DFT results

Compound & Symmetry & Case & Functional & Work function [eV] \\
\hline
(0001)-oriented rhombohedral Mn$_2$Co$_2$Si surface & R$\bar{3}$m & - & r²SCAN & 3.9 \\
YCo & P63/mmc & (21-30) surface & r²SCAN & 3.1 \\
(111)-oriented cubic ScAu$_2$Zn surface & Fm$\bar{3}$m & - & r²SCAN & 4.5 \\
(013)-oriented orthorhombic WCoB surface & Pnma & spin-restricted & r²SCAN & 4.8 \\
(10$\bar{1}$3)-oriented hexagonal Ti$_2$InN surface & P6$_3$/mmc & - & r²SCAN & 4.0 \\
HfW4C5 & P63/mmc & (10-12) surface & r²SCAN & 4.9 \\
(501)-oriented tetragonal ordered W$_{0.8}$Mo$_{0.2}$ surface & I4/m & - & r²SCAN & 4.2 \\
(100)-oriented orthorhombic YFe$_5$P$_3$ surface & Pnma & - & r²SCAN & 3.0 \\
(112)-oriented orthorhombic VMo surface & Imma & - & r²SCAN & 4.7 \\
(132)-oriented orthorhombic Y$_6$Rh$_5$Cu surface & Cmmm & - & r²SCAN & 3.4 \\
Li2NiN & P-3m1 & (21-30) surface & r²SCAN & 2.7 \\
(01$\bar{1}$2)-oriented trigonal Fe$_2$Co$_3$Ge surface & P$\bar{3}$m1 & - & r²SCAN & 4.8 \\
(100)-oriented orthorhombic CaMoO$_3$ surface & - & - & r²SCAN & 3.7 \\
(100)-oriented orthorhombic NdMo$_2$O$_7$ surface & Cmcm & - & r²SCAN & 6.4 \\
(132)-oriented orthorhombic MnCo$_5$Al$_6$ surface & Cmmm & - & r²SCAN & 4.7 \\
cubic MnGe (manganese monogermanide) & P2$_1$3 & (110)-oriented surface & r²SCAN & 4.7 \\
In2SnTe & Pmma & (103) surface & r²SCAN & 4.1 \\
(111)-oriented orthorhombic Mn$_2$Cu surface & Fddd & - & r²SCAN & 4.2 \\
(212)-oriented tetragonal ScCoPd$_2$ surface & P4/mmm & - & PBEsol & 4.2 \\
(001)-oriented orthorhombic Zr$_3$Ta$_2$Ga$_2$Si surface & Cmcm & - & r²SCAN & 3.6 \\
CoB & R-3m & (10-14) surface, no spin & r²SCAN & 5.2 \\
TiNi4P2 & P42/mnm & (211) surface & r²SCAN & 4.7 \\
Nb15Al3Sn2 & R-3 & (10-14) surface & r²SCAN & 3.9 \\
(10$\bar{1}$0)-oriented trigonal Co$_2$Ga$_3$ surface & P$\bar{3}$m1 & - & r²SCAN & 4.3 \\